Computed values

* H_i in amorphous InGaZnO4 generated with a cooling rate of 3 K/ps, independent structural model 1 with 168 atoms: DD-PBE0 + transition-state theory with r2SCAN prefactors (remark: a learned potential made the glass; the activation energy is too high, to judge by measurements; corrected for the glass's own relaxation) log10 of the defect diffusion coefficient in cm²/s for charge state +1 at 100 °C -19.5, log10 of the defect diffusion coefficient in cm²/s for charge state +1 at 200 °C -15.5, log10 of the defect diffusion coefficient in cm²/s for charge state +1 at 300 °C -12.9, log10 of the defect diffusion coefficient in cm²/s for charge state +1 at 400 °C -11.0